Simulation summary

Formula; System; Method; Remark; min. Mo-Mo bond distance [Å]; Maximum Mo–Mo bond length [Å]; Shortest surface–adsorbate Mo–C distance [Å]; Longest Mo–C(ads) bond length [Å]
adsorbate-free Mo(110); "surface Mo atom (bonded to 10 Mo, and to 3 C of the adsorbate; 0.1 Å above the adsorbate-free surface's top heavy atom) beside the adsorbed product of the step CoCp2 → Co(C5H5)* + C5H5*, adsorbed at a surface density of 0.89 × 10¹⁴ per cm²"; r²SCAN+rVV10; the product may have lower forms; 2.72; 3.19; 2.24; 2.55